orthorhombic ScCo2Zn (Cmcm) by optB88-vdW (remark: doubtful: it includes the strain energy of another functional's geometry) => formation energy -0.25 eV atom⁻¹
rhombohedral AlMg2SbO6 (R3) by SevenNet-l3i5+D3(BJ) (machine-learned potential) => C44 104.8 GPa, highest zone-center phonon frequency of the computed cell 729.5 cm⁻¹, νH 0.259, aggregate compressional wave velocity VP 8.172 km/s, isotropic aggregate VS 4.658 km/s, elastic-constant Debye temperature TD 712.8 K